Mg2LaAg in F-43m, no. 216, neutral vacancy on the magnesium sublattice (next to 4 Ag and 4 Mg), relative to the pure elements, supercell of 64 atoms by MS-B86bl (remark: doubtful: it includes the strain energy of another functional's geometry) → defect formation energy 1.45 eV
ScNi6P4 in P-6m2, no. 187, neutral hydrogen interstitial, relative to the pure elements, supercell of 33 atoms by DFT (r2SCAN) (remark: doubtful: it includes the strain energy of another functional's geometry) → defect formation energy 1.36 eV
MnFe6Ga in P-6m2, no. 187, neutral helium interstitial, relative to the pure elements, supercell of 24 atoms by DFT-PBEsol (remark: doubtful) → defect formation energy 4.61 eV
Rh4Ni in I4/mmm, no. 139, neutral vacancy on the nickel sublattice, 25-atom supercell, Rh-rich conditions by DFT-PBEsol → defect formation energy 1.83 eV
Ga2Al2BAs5 in Cm, no. 8, neutral boron self-interstitial, relative to the pure elements, supercell of 30 atoms by DFT (LDA) (remark: doubtful: it includes the strain energy of another functional's geometry) → defect formation energy 1.70 eV
TiHfCN in Pmm2, no. 25, neutral hafnium-on-titanium antisite (next to 4 C and 2 N), relative to the pure elements, supercell of 32 atoms by r2SCAN+SOC (remark: doubtful: it includes the strain energy of another functional's geometry) → defect formation energy -0.20 eV
ordered Hf0.5Zr0.5Zn in P4/mmm, no. 123, neutral carbon interstitial, relative to the pure elements, supercell of 32 atoms by vdW-DF-cx (remark: doubtful: it includes the strain energy of another functional's geometry) → defect formation energy 0.05 eV
CdZn2Se2Te in P3m1, no. 156, neutral vacancy on the zinc sublattice (next to 1 Se and 3 Te), relative to the pure elements, supercell of 24 atoms by DFT (r2SCAN) (remark: doubtful) → defect formation energy 2.75 eV
CdZn2S2Te in P3m1, no. 156, neutral vacancy on the zinc sublattice (next to 3 S and 1 Te), relative to the pure elements, supercell of 24 atoms by DFT-PBEsol (remark: doubtful) → defect formation energy 2.49 eV
Sn7Si5 in Pm, no. 6, neutral vacancy on the tin sublattice (site 7 of 7), 24-atom supercell, Si-rich conditions by DFT (LDA) (remark: doubtful: it includes the strain energy of another functional's geometry) → defect formation energy 3.00 eV
Co3Ni4Cu in P2/m, no. 10, neutral carbon interstitial, relative to the pure elements, supercell of 32 atoms by DFT-PBEsol → defect formation energy 0.63 eV
ordered GaP0.25As0.25Sb0.5 in Amm2, no. 38, neutral phosphorus self-interstitial, relative to the pure elements, supercell of 32 atoms by r2SCAN+D4 → defect formation energy 2.16 eV